Simulation summary

When (0001) cleavage with Mo replacing Co atoms at the fracture plane in Co (space group P6_3/mmc) (1 Mo per 4 primitive in-plane unit cells (planar density 4.78 × 10¹⁴ cm⁻²), electrically neutral cell, fracture plane between layers initially 1.98 Å apart) is calculated with GGA-PBEsol (remark: not checked against measurements), the change in the work of rigid separation from the pure host value, per molybdenum atom is 0.17 eV, the σ_max of the rigid traction–separation curve is 36.7 GPa and the relative change in peak traction with respect to the pure crystal is 1.1 %.